compound & symmetry & case & method & remark & result & lab value \\
\hline
CrAlH6 & R-3 & - & DFT (LDA) & - & maximum spin magnetic moment on a single atom 2.086 Bohr magnetons & - \\
PdAlO₂ & R-3m & - & DFT-r2SCAN & - & density of electronic states g(E) within roughly 0.2 eV on either side of the Fermi level 0.110 states/eV per atom; polarization-averaged intraband plasma energy 4.048 eV; ωp (basal plane) 4.899 eV; Drude ħω_p (c-axis component) 1.073 eV; direction-averaged ρλ 23.20 10⁻¹⁶ Ω m²; bulk resistivity × MFP, basal plane 15.84 10⁻¹⁶ Ω m² & - \\
stannite Cu₂CdSiTe₄ & - & +2% biaxial strain in the (110) plane & DFT-HSE06 & - & calculated band gap 1.10 eV & - \\
CaZrN₂ & R-3m & - & SOGGA & - & calculated band gap 0.32 eV & - \\
Co2Zn2Si & P-3m1 & - & DFT-HSE06 & - & K0 154 GPa & - \\
LaAgPt₂Zn₂ & Cccm & - & r2SCAN+SOC & - & atomic volume 18.4 Å³ per atom & - \\
ZnSe & P3m1 & +2% biaxial strain in the (0001) plane & r2SCANh & - & calculated lowest direct bandgap 2.294 eV & unstrained ZnSe (F-43m): band gap = 2.7 eV (bulk) \\
Nb₂O₂I₃Br & P1 & - & r2SCAN+D3(BJ)-ATM & doubtful & reciprocal of the direction-averaged inverse hole effective mass 2.560 m_0 & - \\
MgBeSe₂ & P-4m2 & - & evGW0@PBEsol & - & calculated band gap 3.99 eV & - \\
ScSi₂ & Cmcm & on the lattice of ScGe2 & DFT-r2SCAN & without LO-TO splitting & highest-frequency Γ mode without LO–TO splitting 410 cm-1 & - \\
In₄Al₂AsSb₅ & P3m1 & - & PET-OMat-S (machine-learned potential) & - & GH 21.19 GPa; aggregate Young's modulus Y (VRH) 54.61 GPa; elastic stiffness c11 76.06 GPa; elastic stiffness c12 29.91 GPa; elastic stiffness c13 23.80 GPa; elastic stiffness c33 80.39 GPa & - \\
Ba₂Bi₂O₂Te₃ & C2/m & - & DFT-r2SCAN & doubtful & electron effective mass m* 0.28 m_0 & - \\
Ta₃Cu₂Al₃ & P3m1 & - & DFT-PBEsol & - & lowest ω_opt(Γ) (< 0 if imaginary) 89.18 cm-1; phonon-limited basal-plane resistivity at 300 K 78.47 uOhm cm; 300 K lattice-scattering resistivity along c 93.74 uOhm cm; EPC constant λ 0.416; mean free path of electrons at 300 K 5.171 nm & - \\
alpha-O & C2/m & at 4.5 GPa & Hartree-Fock & - & calculated band gap 14.98 eV & - \\
NaScPb₂O₆ & R3 & +0.5% biaxial strain in the (10-10) plane & DFT-PBEsol & - & lowest ω_opt(Γ) (< 0 if imaginary) 118.8 cm-1 & - \\
Sr2PdCu & R3m & - & DFT (LDA) & - & ΔHf -0.32 eV atom⁻¹ & - \\
CsKCd₂As₂ & P-3m1 & - & DFT-HSE06 & - & atomic volume 32.9 Å³ per atom & - \\
Hf₃Mn₂In & Cmmm & on the lattice of Hf3Ti2In & MACE-MPA-0 (machine-learned potential) & - & lowest ω_opt(Γ) (< 0 if imaginary) 63.63 cm-1 & - \\
KRbLaBiSe4 & P2/m & - & vdW-DF3-opt1 & - & atomic volume 31.4 Å³ per atom & - \\
TlAlS₂ & C2/c & - & DFT-PBEsol & - & lowest ω_opt(Γ) (< 0 if imaginary) 25.97 cm-1 & - \\
CaMgIn2 & Fm-3m & - & DFT-PBEsol & - & vL (polycrystal) 3.729 km s⁻¹; transverse sound velocity vt of the polycrystalline aggregate 2.046 km s⁻¹; Debye temperature (elastic) 233.6 K & - \\
yavapaiite-type BaGeP2O8 & C2/m & - & DFT-PBEsol & - & Debye temperature (elastic) 483.8 K & - \\
ZrCu2Ga & P4/mmm & - & DFT-PBEsol & - & K0 130 GPa & - \\
CuAl2-type AgIn₂ & - & - & HSE12 & - & calculated band gap 0.00 eV & band gap = 0 eV (C16, a metal, no gap) \\
Co₂N & Pnnm & +5.4% shear strain between [001] and [100] & DFT-HSE06 & - & density of electronic states g(E) within roughly 0.2 eV on either side of the Fermi level 0.415 states/eV per atom; strain energy 10.37 meV per atom; shearing stress 6.999 GPa & - \\
Al₂STeSe & Cc & - & MACE-MPA-0 (machine-learned potential) & - & GH 19.42 GPa; aggregate Young's modulus Y (VRH) 47.85 GPa; maximum zone-centre vibrational frequency of the computational cell 450.6 cm-1; mixing enthalpy with respect to Imm2 Al₂SSe₂ and Imm2 Al₂STe₂ 5.999 meV per atom; Poisson's ratio (Voigt–Reuss–Hill average) 0.232; vL (polycrystal) 3.960 km s⁻¹ & - \\
TiVW₂N₄ & Amm2 & - & DFT-PBEsol & without LO-TO splitting & highest-frequency Γ mode without LO–TO splitting 691 cm-1 & - \\
ScRhPt₂ & P4/mmm & +1% uniaxial strain along [100] & HISS & - & density of electronic states g(E) within roughly 0.2 eV on either side of the Fermi level 0.540 states/eV per atom; mean Fermi velocity ⟨vF⟩ 6.065 10⁵ m/s; strain energy 1.044 meV per atom; stress along the uniaxial loading direction (positive for tension) 2.199 GPa & - \\
SiS₂ & Pna2₁ & - & DFT (LDA) & - & calculated lowest direct bandgap 2.943 eV & - \\
Y₂ZnAl & P4/mmm & - & optB88-vdW & - & ΔHf -0.43 eV atom⁻¹ & - \\
Ag₂Ga₂TeS₃ & C2 & - & DFT (LDA) & - & atomic volume 22.4 Å³ per atom & - \\
MoOBr₂I₂ & C2/m & - & DFT-HSE06 & - & density of electronic states g(E) within roughly 0.2 eV on either side of the Fermi level 0.138 states/eV per atom & - \\